Simulation summary

P63/mmc Ti3Al(10-10) on P-3m1 MgI2(0001) was studied in r²SCAN+rVV10, where its shortest distance across equals 2.89 Å and its interface dipole equals 0.666 eV.
P42/mnm ZnF2(100) on P3121 GeO2(10-11) was studied in r²SCAN+rVV10, where its shortest distance across equals 1.76 Å.
a hexagonal Ti2InN (0001)/cubic rubidium oxide (111) stack was studied in r²SCAN+rVV10, where its shortest distance across equals 3.89 Å and its interface dipole equals 3.28 eV.
Within r²SCAN+rVV10, a hexagonal niobium nitride (10-10)/zircon-type hafnium silicate (110) stack is found to have a shortest distance across of 1.81 Å and an interface dipole of -0.616 eV.
a cubic beryllium sulfide (110)/α-AlAsO4 (10-12) stack, coincidence cell 2 was studied in r²SCAN+rVV10, where its shortest distance across equals 1.55 Å.
Within r²SCAN+rVV10, a hexagonal strontium (10-10)/cubic strontium sulfide (100) stack is found to have a shortest distance across of 2.97 Å and an interface dipole of 0.678 eV.
Within r²SCAN+rVV10, a fcc copper (111)/monoclinic zirconia (110) stack is found to have a shortest distance across of 1.98 Å and an interface dipole of 1.62 eV.
Within r²SCAN+rVV10, an orthorhombic copper germanide (100)/rosiaite-type lead metaantimonate (11-20) stack is found to have a shortest distance across of 1.83 Å and an interface dipole of -0.472 eV.
Within r²SCAN+rVV10, a fcc aluminum (100)/tetragonal Ba4Sb2O (001) stack is found to have a shortest distance across of 2.74 Å and an interface dipole of 1.23 eV.
P42/mnm IrO2(110) on Fm-3m NaI(100) was studied in r²SCAN+rVV10, where its shortest distance across equals 2.22 Å and its interface dipole equals 1.85 eV.
Within r²SCAN+rVV10, a rhombohedral lanthanum aluminate (01-12)/orthorhombic La3TaO7 (100) stack, coincidence cell 3 is found to have a shortest distance across of 2.32 Å.
Within r²SCAN+rVV10, a tetragonal tantalum tetratelluride (100)/rock-salt thulium nitride (100) stack is found to have a shortest distance across of 3.10 Å and an interface dipole of 1.16 eV.
Within r²SCAN+rVV10, Fm-3m NiSi2(110) on F-43m AlP(110) is found to have a shortest distance across of 2.31 Å and an interface dipole of 0.246 eV.
a fcc platinum (100)/orthorhombic cesium lead bromide (010) stack, coincidence cell 2 was studied in r²SCAN+rVV10, where its shortest distance across equals 2.48 Å and its interface dipole equals 0.361 eV.
a tetragonal tungsten disilicide (110)/cubic germanium (111) stack was studied in r²SCAN+rVV10, where its shortest distance across equals 2.43 Å and its interface dipole equals -0.671 eV.
a cubic calcium (111)/cubic boron arsenide (111)A stack, coincidence cell 2 was studied in r²SCAN+rVV10, where its shortest distance across equals 2.52 Å and its interface dipole equals -1.91 eV.
a fcc copper (100)/scheelite calcium tungstate (001) stack, coincidence cell 2 was studied in r²SCAN+rVV10, where its shortest distance across equals 2.19 Å and its interface dipole equals 0.761 eV.
Within r²SCAN+rVV10, Pm-3m NiAl(110) on Pm-3m SrTiO3(110) is found to have a shortest distance across of 1.81 Å and an interface dipole of 0.832 eV.
Within r²SCAN+rVV10, Fm-3m TiN(100) on F-43m GaSb(100) is found to have a shortest distance across of 2.02 Å and an interface dipole of -1.52 eV.
Within r²SCAN+rVV10, a tetragonal molybdenum disilicide (001)/rhombohedral gallium fluoride (11-20) stack, coincidence cell 2 is found to have a shortest distance across of 1.61 Å and an interface dipole of -2.43 eV.
a rhombohedral aluminum fluoride (10-14)/trigonal germanium dioxide (10-11) stack, coincidence cell 3 was studied in r²SCAN+rVV10, where its shortest distance across equals 1.73 Å.
Within r²SCAN+rVV10, a hexagonal niobium diselenide (0001)/cubic zinc selenide (100) stack is found to have a shortest distance across of 2.58 Å and an interface dipole of 0.120 eV.
Within r²SCAN+rVV10, a hexagonal aluminum diboride (10-11)/tetragonal tin(IV) fluoride (001) stack is found to have a shortest distance across of 1.69 Å and an interface dipole of -2.43 eV.
Within r²SCAN+rVV10, a fcc gold (100)/trigonal lanthanum oxysulfide (0001) stack is found to have a shortest distance across of 2.32 Å and an interface dipole of 1.39 eV.
Within r²SCAN+rVV10, Im-3m Na(100) on Pm-3m BaZrO3(100) is found to have a shortest distance across of 2.68 Å and an interface dipole of 0.747 eV.
Within r²SCAN+rVV10, a cubic SrMg (100)/cubic calcium oxide (100) stack is found to have a shortest distance across of 2.06 Å and an interface dipole of 2.19 eV.
a D03 LaMg3 (111)/tetragonal magnesium fluoride (100) stack, coincidence cell 4 was studied in r²SCAN+rVV10, where its shortest distance across equals 2.02 Å and its interface dipole equals -0.162 eV.
a fcc gold (100)/hexagonal indium nitride (10-10) stack, coincidence cell 2 was studied in r²SCAN+rVV10, where its shortest distance across equals 2.16 Å and its interface dipole equals 0.313 eV.
Within r²SCAN+rVV10, a rock-salt magnesium oxide (100)/tetragonal lead titanate (210) stack is found to have a shortest distance across of 1.98 Å and an interface dipole of -0.895 eV.
Within r²SCAN+rVV10, a hexagonal nickel antimonide (10-10)/rhombohedral alumina (01-12) stack, coincidence cell 2 is found to have a shortest distance across of 2.64 Å and an interface dipole of 0.104 eV.
Within r²SCAN+rVV10, a tantalum nitride (10-10) [P-6m2]/zinc-blende zinc telluride (110) stack is found to have a shortest distance across of 2.07 Å and an interface dipole of 0.342 eV.
P4/nmm NdSF(001) on Fd-3m Si(111), fit 4 was studied in r²SCAN+rVV10, where its shortest distance across equals 2.26 Å.